DFT results

Calculations on gaseous Si(CH3)3(OH) with PBE0-D3(BJ) yield a dipole moment of 1.30 D, a HOMO energy of -7.99 eV, a theoretical HOMO-LUMO gap of 7.66 eV, a zero-point energy of 326.9 kJ/mol and a standard entropy at 298 K of 370 J/(mol K).

Calculations on an isolated pair of neutral Fe and I atoms (lowest electronic state found, positive if the I end is positive) with scalar-relativistic r2SCAN yield a dipole moment (0.3 Å apart) of 0.33 D, a dipole moment (0.35 Å apart) of 0.80 D, a dipole moment (0.4 Å apart) of 1.02 D, a dipole moment (0.45 Å apart) of -1.73 D, a dipole moment (0.5 Å apart) of -0.37 D and a dipole moment (0.6 Å apart) of -0.69 D.

Calculations on an isolated Tc⁰–Cs⁰ atom pair (lowest electronic state located, positive if the negative end points away from Cs) with scalar-relativistic r2SCAN yield a dipole moment (1.4 Å apart) of 0.17 D, a dipole moment (1.5 Å apart) of -0.19 D, a dipole moment (1.6 Å apart) of 0.01 D, a dipole moment (1.8 Å apart) of 0.39 D, a dipole moment (2 Å apart) of 1.58 D and a dipole moment (2.2 Å apart) of 3.78 D.

Calculations on gaseous AlMe2Cl(NH2Me) with PBE0-D3(BJ) yield a dipole moment of 5.67 D, a HOMO energy of -7.11 eV, a theoretical HOMO-LUMO gap of 6.35 eV, a zero-point energy of 369.8 kJ/mol, a standard entropy at 298 K of 427 J/(mol K) and a harmonic wavenumber of the strongest infrared band of 734 cm-1.

Calculations on an isolated I⁰–Hf⁰ atom pair (lowest electronic state located, positive if the negative end points away from Hf) with scalar-relativistic r2SCAN yield a dipole moment (0.9 Å apart) of -1.00 D, a dipole moment (1 Å apart) of -0.92 D, a dipole moment (1.1 Å apart) of -0.64 D, a dipole moment (1.2 Å apart) of -1.17 D, a dipole moment (1.3 Å apart) of -0.79 D and a dipole moment (1.4 Å apart) of -0.41 D.

Calculations on an isolated F⁰–Mn⁰ atom pair (lowest electronic state located, positive if the negative end points away from Mn) with scalar-relativistic r2SCAN yield a dipole moment (0.4 Å apart) of 1.76 D, a dipole moment (0.45 Å apart) of 0.34 D, a dipole moment (0.5 Å apart) of -0.14 D, a dipole moment (0.6 Å apart) of -0.87 D, a dipole moment (0.7 Å apart) of -1.80 D and a dipole moment (0.8 Å apart) of -3.84 D.

Calculations on an isolated Sr⁰–Pb⁰ atom pair (lowest electronic state located, positive if the negative end points away from Pb) with scalar-relativistic r2SCAN yield a dipole moment (0.35 Å apart) of -3.76 D, a dipole moment (0.4 Å apart) of -3.83 D, a dipole moment (0.45 Å apart) of -0.70 D, a dipole moment (0.5 Å apart) of -1.62 D, a dipole moment (0.6 Å apart) of -4.09 D and a dipole moment (0.7 Å apart) of -6.03 D.

With scalar-relativistic r2SCAN, we obtain for an isolated pair of neutral Ne and La atoms (lowest electronic state found, positive if the La end is positive) a dipole moment (0.5 Å apart) of -0.10 D, a dipole moment (0.6 Å apart) of 3.94 D, a dipole moment (0.7 Å apart) of 5.20 D, a dipole moment (0.8 Å apart) of 4.36 D, a dipole moment (0.9 Å apart) of 3.27 D and a dipole moment (1 Å apart) of 2.12 D.

Calculations on an isolated B⁰–Se⁰ atom pair (lowest electronic state located, positive if the negative end points away from Se) with scalar-relativistic r2SCAN yield a dipole moment (1.4 Å apart) of 0.29 D and a dipole moment (1.5 Å apart) of 0.08 D.

Calculations on an isolated C⁰–N⁰ atom pair (lowest electronic state located, positive if the negative end points away from N) with scalar-relativistic r2SCAN yield a dipole moment (0.6 Å apart) of -1.17 D, a dipole moment (0.7 Å apart) of -2.29 D, a dipole moment (0.8 Å apart) of -2.25 D, a dipole moment (0.9 Å apart) of -2.04 D and a dipole moment (1 Å apart) of -1.79 D.

With ωB97M-V without VV10//ωB97X-D3(BJ), we obtain for gaseous Mo(CO)4(NMe3) (name: tetracarbonyl(trimethylamine)molybdenum) a dipole moment of 7.97 D.

With scalar-relativistic r2SCAN, we obtain for an isolated S⁰–Tl⁰ atom pair (lowest electronic state located, positive if the negative end points away from Tl) a dipole moment (0.3 Å apart) of 0.74 D, a dipole moment (0.35 Å apart) of 1.62 D, a dipole moment (0.4 Å apart) of 2.19 D, a dipole moment (0.45 Å apart) of 4.54 D, a dipole moment (0.5 Å apart) of 1.50 D and a dipole moment (0.6 Å apart) of -1.10 D.

Calculations on gaseous Zr(NH2)2(NMe2)2 (name: diamidobis(dimethylamido)zirconium) with ωB97M-V without VV10//ωB97X-D3(BJ) yield a dipole moment of 0.42 D.

Calculations on gaseous PCl5 with PBE0-D3(BJ) yield a dipole moment of 0.00 D, a HOMO energy of -8.65 eV, a theoretical HOMO-LUMO gap of 5.28 eV, a zero-point energy of 23.2 kJ/mol, a standard entropy at 298 K of 364 J/(mol K) and a harmonic wavenumber of the strongest infrared band of 588 cm-1.

Calculations on gaseous SnF4(NH3) with PBE0-D3(BJ) yield a dipole moment of 6.66 D, a HOMO energy of -10.73 eV, a theoretical HOMO-LUMO gap of 8.61 eV, a zero-point energy of 123.9 kJ/mol, a standard entropy at 298 K of 383 J/(mol K) and a harmonic wavenumber of the strongest infrared band of 665 cm-1.

Calculations on gaseous BH2(NHMe) (name: (methylamino)borane) with ωB97M-V without VV10//ωB97X-D3(BJ) yield a dipole moment of 2.02 D.